First-principles data

- Zr2GaN (P63/mmc): r2SCAN ρ(300 K) 29.1 uOhm cm